unimolecular decomposition of C₂F₄(g) to C₂F₃(g) and F(g), parent molecule: tetrafluoroethylene
functional: B2GP-PLYP-D3(BJ)//ωB97X-D3(BJ)
remark: not checked against measurements
bond strength (BDE, 0 K): 5.37 eV

H* on Mo(110) with 10.7 pre-adsorbed Si* per nm², 1.12 nm² cell
functional: optB88-vdW//rev-vdW-DF2
remark: the same calculation in rev-vdW-DF2 missed its lab check on clean surfaces
energy of formation from H₂(g): -0.46 eV
E_ads − E_ads(clean surface), positive if weaker: 0.21 eV

amorphous InGaZnO4, O atom (neighbours Zn at 1.95 Å (which has 4 O), In at 2.07 Å (5 O), In at 2.12 Å (6 O); 2.51 Å from the defect) at interstitial H (charge -1; as H on metal; nearest metals Zn at 1.7 Å, Zn at 1.8 Å, In at 2.2 Å, Zn at 2.5 Å and In at 3.2 Å)
functional: HSE06 on r2SCAN geometries
remark: such values missed their lab check; a learned potential made the glass; usually not the lowest form at this charge
C_Q(¹⁷O): 5.30 MHz
ηQ: 0.56

H₂S/α-quartz SiO₂(0001), geminal silanol density 9.7 nm⁻², coverage 0.70 per nm², intact
functional: ωB97M-V//r2SCAN+rVV10
remark: the same calculation in r2SCAN+rVV10 missed its lab check
binding energy to the surface (negative if bound): -0.26 eV

the second intermediate in the aqueous cleavage of the Si-N bond of Si(OH)F2-NHSiH3 (a cluster model of silicon nitride) by F⁻, 3 further explicit waters, etchant at 1 mol/L, associative path; at this point: adduct
functional: ωB97M-V/SMD//B3LYP-D4
Wiberg bond index of the Si–N bond to the leaving group: 0.42
partial charge on the central Si from IAO population analysis: 1.94 e
leaving N atom charge (IAO): -0.96 e

bare Ru(0001), N atom (in C6H18N3Sn; bonded to 2 C and Sn, and to Ru of the surface; one of 2 alike) of reacted Sn(NMe2)4 (split into C6H18N3Sn (on Ru) and C2H6N (on Ru)), coverage 0.99 per nm²
functional: r2SCAN ΔSCF on r2SCAN+rVV10 geometries
remark: not checked against measurements; other products may be lower
Fermi-referenced nitrogen 1s binding energy plus the adsorbate-free surface's work function, minus the 1s binding energy of nitrogen bonded to 2 C and Sn in gaseous Sn(NMe2)4: 0.08 eV
initial-state N 1s binding-energy shift vs. N bound to 2 C and Sn in Sn(NMe2)4(g), with the adsorbate-free surface's work function added: 2.45 eV
final-state (screening) part of the N 1s shift (relative to N bonded to 2 C and Sn in gaseous Sn(NMe2)4, after adding the adsorbate-free surface's work function): -2.37 eV

bare RuAl(110), surface Ru atom (bonded to 6 Al and 4 Ru, and to C of the adsorbate; 0.1 Å above the adsorbate-free surface's top heavy atom; one of 2 alike) beside reacted Co(CO)3(NO) (split into C2CoNO3 (on Al and Ru) and CO (on Ru)), coverage 1.00 per nm²
functional: RPBE ΔSCF on r2SCAN+rVV10 geometries
remark: its lab check passed, but had no case like this; its calibration, in a metal, may not carry over; other products may be lower
Ru 3d5/2 binding energy (referenced to the Fermi level, calibrated to one measured line): 279.07 eV

diffusion of the interstitial H along the Σ13 (510)[001] symmetric tilt grain boundary in diamond-cubic Si, charge 0
functional: DD-PBE0
remark: not checked against measurements
defect formation energy difference ΔEf (segregated minus in bulk Si, negative if bound): -0.71 eV

beta-Si3N4 (P63/m), Be on Si's site
functional: DD-RSH-CAM
zero-phonon line for electron capture in charge state -1: 4.56 eV
lattice reorganization energy λ (e⁻ capture, initial q = -1): 1.02 eV
mean phonon energy ħω for electron capture at q = -1: 95 meV
Huang–Rhys factor (lower bound) for electron capture in the -1 charge state: 10.7
classical electron capture barrier for charge state -1: 3.07 eV
free-to-bound emission peak (radiative electron capture, initial q = -1): 3.54 eV

Pca2₁ ZrO₂ with 6.25% Y on cation sites, compensated by vacancies on 1.56% of O sites, (111) film at +1% biaxial strain, one quasi-random Zr30Y2O63 cell, uniform polarization reversal with oxygen crossing the cation planes, through Pbcm
functional: DFT-PBEsol
remark: not checked against measurements
polarization switching barrier: 142.8 meV per formula unit
ΔE(reversed − initial), same dopant site occupancy: -0.3 meV per formula unit
switched charge density along c divided by two (Ps): 67.8 μC/cm²

monoclinic HfO2 (P21/c), F on O's site next to interstitial H, charge +1, spin 1/2, on the O site with 3 Hf at a mean 2.08 Å, about C1 symmetry, nucleus: Hf with 7 O at 2.03 to 2.29 Å, 3.53 Å from the atom with the most spin
functional: hybrid DFT (HSE06)
remark: this charge is never the stable one
spin density integrated over the atom's Voronoi cell: 0.012 electrons
d contribution to the site's PAW-sphere spin magnetisation: 0.012 electrons

CH3CCH adsorbed on Al/Co-terminated CoAl(110)
functional: detailed balance with unit sticking on optB88-vdW//rev-vdW-DF2
remark: the same calculation in rev-vdW-DF2 missed its lab check on binding energies
desorption rate constant at 200 °C, log10(k/s⁻¹): -11.5
desorption rate constant at 300 °C, log10(k/s⁻¹): -6.4
desorption rate constant at 400 °C, log10(k/s⁻¹): -2.9

reaction H₂O₂ + Si(OH)₃(OHfF₃) → HfF₃(OOH) + Si(OH)₄ in aqueous solution, undissociated molecules at 1 mol/L in pure water, no explicit solvent
functional: ωB97M-V/SMD//B3LYP-D4
remark: checked against only a few measurements
change in Gibbs energy on reaction at 25 °C: 5.9 kJ/mol
ΔrE (electronic): 12.5 kJ/mol

an O vacancy near the interface of amorphous HfO2 on amorphous In3GaZn2O8, 0.4 Å into the amorphous HfO2 from interface 1, at a site bonded to 2 Hf + 1 In + 1 Zn
functional: HISS
remark: one site in one model; a metastable level in HSE06; includes a wider rearrangement of the stack; not converged with the cell's size; a lower structure may be missing; the same calculation in HSE06 missed its lab check
thermodynamic charge-state transition energy (+2/+1) measured from the valence band top of amorphous In₃GaZn₂O₈: 3.07 eV

clean W(110) surface, reaction SiH3(NSi2H6) → Si3NH7* + H* + H* (in which further bonds part too), 1.13 nm² cell, gas at 10 Pa
functional: transition-state theory on r2SCAN+rVV10
remark: this method missed its lab check on sticking probabilities; assumes that the H is carried off; no saddle was found; other bonds change too; the path is probably at a poor site; with estimated vibrations
base-10 logarithm of the per-site net rate in s⁻¹ at 150 °C, assuming no competing reactions: -4.7
base-10 logarithm of the per-site net rate in s⁻¹ at 250 °C, assuming no competing reactions: -1.3
base-10 logarithm of the per-site net rate in s⁻¹ at 350 °C, assuming no competing reactions: 1.1
base-10 logarithm of the per-site net rate in s⁻¹ at 450 °C, assuming no competing reactions: 2.7

gaseous Nb(NEt2)2, name: bis(diethylamido)niobium
functional: ωB97M-V//ωB97X-D3(BJ)
remark: not checked against measurements
IP_vert: 5.90 eV
AIE (cation rearranges): 5.47 eV
electron affinity at the fixed neutral geometry: 0.23 eV
EA_ad: 0.32 eV
vertical detachment energy of the anion: 0.30 eV